DFT results

We ran DFT (r2SCAN) on Cd7SeTe7Zn (R3m) (+2% biaxial strain parallel to (0001), zero out-of-plane strain) and found that its calculated energy band gap is 0.80 eV. We ran MS1 on Au6Ge5In2Sn3Sr4 (Fmm2) (remark: doubtful: it includes the strain energy of another functional's geometry) and found that its formation energy per atom is -0.58 eV atom⁻¹. When Ag3Al10Cu2Pt (Amm2) is calculated with DFT-PBEsol, the formation energy per atom is -0.13 eV atom⁻¹. We ran MS-PBEl on Cd2Hg3S4Se (Imm2) (constrained to the Mg2Hg3S4Se lattice) and found that its calculated energy band gap is 0.28 eV. We ran DFT (r2SCAN) on F2HK (P63/mmc) and found that its C44 is 1.38 GPa and its longitudinal wave velocity of the polycrystalline aggregate is 3.961 km/s. When rock-salt CaO is calculated with r2SCAN+rVV10, the ρ_calc is 3.379 g/cm³, the average distance from each atom to its closest neighbor is 2.397 Å, the a-axis lattice constant is 4.795 Å and the average nearest-neighbor distance at the 4-coordinate Ca site is 2.397 Å. As measured, it has a density of 3.3 g/cm³ (lime, cubic) and a = 4.811 Å (fcc, 298 K). We ran DFT (r2SCAN) on CeCoNiSb2 (P4/nmm) (constrained to the CeCoNiAs2 lattice) and found that its density of states within about 0.2 eV of the Fermi energy is 0.532 states/eV per atom. We ran hybrid DFT (HSE06) on rock-salt InAs (Fm-3m) and found that its density of states within about 0.2 eV of the Fermi energy is 0.490 states/eV per atom, its mean Fermi speed is 8.850 10⁵ m/s, its G_H is 30.48 GPa, its VRH Young's modulus is 80.18 GPa, its C12 is 34.20 GPa and its C44 is 19.40 GPa. Experiment gives InAs (F-43m) a shear modulus of 28 GPa and a Young's modulus of 76 GPa (polycrystal). When CS14 (R-3m) (at 0.5 GPa) is calculated with rVV10, the effective mass of electrons is 0.48 m₀. We ran DFT-PBEsol on CoMn2Ni9 (P4/mmm) and found that its mean atomic volume is 10.7 A^3/atom. We ran PET-OMat-S (machine-learned potential) on IrNbPb (F-43m) and found that its G_H is 55.89 GPa, its VRH Young's modulus is 150.1 GPa, its C11 is 235.5 GPa, its C12 is 121.0 GPa, its C44 is 55.01 GPa and its Poisson's ratio (Voigt–Reuss–Hill average) is 0.343. We ran SevenNet-l3i5 (machine-learned potential) on F6Sr2Zn (I4/mmm) and found that its mean atomic volume is 14.5 A^3/atom. We ran DFT (LDA) on Al4GeO10Zr (Amm2) (remark: doubtful: it includes the strain energy of another functional's geometry) and found that its formation energy per atom is -3.16 eV atom⁻¹. We ran vdW-DF2 on Be7HgS5Se3 (P3m1) and found that its calculated energy band gap is 1.11 eV. When zinc-blende CdSe (+1.5% uniaxial strain parallel to [111]) is calculated with Stillinger-Weber (force field), the elastic strain energy is 1.693 meV atom⁻¹ and the uniaxial stress (+ tensile, − compressive) is 1.309 GPa. When Y2NiZn (P21/m) (-1.6% uniaxial strain along [001]) is calculated with DFT (r2SCAN), the a-axis lattice constant is 5.843 Å, the lattice constant b is 4.419 Å, the c lattice constant is 7.189 Å, the ρ_calc is 5.838 g/cm³, the average distance from each atom to its closest neighbor is 2.757 Å and the shortest Y nearest-neighbour distance is 2.730 Å. We ran DFT (r2SCAN) on CdPd (Pm-3m) (constrained to the PdIn lattice) and found that its density of states within about 0.2 eV of the Fermi energy is 0.390 states/eV per atom. When Ba2BiO6Ta (Amm2) is calculated with DFT-PBEsol, the formation energy per atom is -2.53 eV atom⁻¹. When CuPd (R-3m) (under 6 GPa pressure) is calculated with rSCAN, the density of states within about 0.2 eV of the Fermi energy is 0.431 states/eV per atom and the mean Fermi speed is 6.749 10⁵ m/s. When CoPd3 (P4/nmm) (constrained to the CoNi3 lattice) is calculated with PET-OMat-S (machine-learned potential), the C44 is 264.1 GPa, the Poisson's ratio (Voigt–Reuss–Hill average) is 0.371, the longitudinal wave velocity of the polycrystalline aggregate is 7.833 km/s, the polycrystalline transverse sound velocity is 3.547 km/s and the Debye temperature Θ_D from the average sound velocity is 538.9 K. We ran hybrid DFT (HSE06) on cubic SeZn and found that its calculated energy band gap is 2.35 eV. Experiment gives it a band gap of 2.67 eV (zincblende). We ran DFT-PBEsol on Ge3SeSnTe3 (R3m) and found that its formation energy per atom is -0.18 eV atom⁻¹. We ran DFT (LDA) on Br6PdSr (R-3) and found that its directionally averaged hole effective mass (harmonic mean) is 2.913 m₀, its G_H is 9.54 GPa, its VRH Young's modulus is 26.45 GPa, its C11 is 57.11 GPa and its C12 is 32.41 GPa. We ran DFT (r2SCAN) on Bi2Mn6Ni (P-62m) and found that its mean atomic volume is 18.7 A^3/atom.